DFT results

formula; space group; system; functional; remark; result
gaseous ScH(tBu)2; -; name: bis(tert-butyl)hydridoscandium; ωB97M-V//ωB97X-D3(BJ); -; E(cation, optimized) − E(cation, neutral geometry) -0.75 eV
BN; P63/mmc; brittle cleavage parallel to the (10-10) crystallographic plane, layered hexagonal structure, cut between atomic planes 1.44 Å apart, with B and N outermost on both sides, reconstructed in a cell of 2.50 × 13.05 Å; r2SCAN+rVV10; "not checked against measurements; the clean faces are a reconstruction, which may need heat to form; may depend on the slab's thickness; the slab may have begun to change phase, so it may depend on the thickness"; relaxed work of separation (both faces together, for the lowest structure found in r2SCAN+rVV10) 3.65 J/m²